Computed values

Compound; Symmetry; Theory; Bulk elastic modulus [GPa]
Zr7O11N2; #1; r2SCAN; 205
Sc6Mg2O; #225; r2SCAN; 65
La4SnTeSe2; #74; r2SCAN+rVV10; 63
YPdCuSn; #216; r2SCAN; 108